{"compound": "clean (100) surface of silicon with p(2×2) ordering of buckled dimers", "system": "Cl atom (bonded to Hf, and to Si of the surface; one of 2 alike) of intact adsorbed HfCl4, coverage 0.85 × 10¹⁴ cm⁻²", "method": "PBEsol ΔSCF on r2SCAN+rVV10 geometries", "remark": "its lab check passed, but had no case like this; at best metastable, as a reacted form is lower", "core-level Cl 2p3/2 binding energy (from the vacuum level of the adsorbate-free surface, calibrated to one measured line) [eV]": 204.81}
{"compound": "SiH2Cl2 adsorbed on W(110)", "method": "r2SCAN+rVV10//rev-vdW-DF2", "remark": "the same calculation in rev-vdW-DF2 missed its lab check; some starts fell apart, so it may be short-lived", "adsorption energy (negative if bound) [eV]": -3.16, "formation energy (against HCl(g), SiH4(g) and H2(g)) [eV]": -4.83}